First-principles data

amorphous InGaZnO₄ cooled from the melt at 3 K/ps, O atom (bonded to 2 In, 1 Ga and 1 Zn; 2.90 Å from the defect) at an O vacancy (charge +2; the missing O was bonded to 3 In and 1 Zn; nearest metals In at 2.2 Å, In at 2.3 Å, In at 2.6 Å, Zn at 2.7 Å and Ga at 3.1 Å) by LAK on r2SCAN geometries (remark: such values missed their lab check; a learned potential made the glass) → quadrupole coupling C_Q of ¹⁷O 2.04 MHz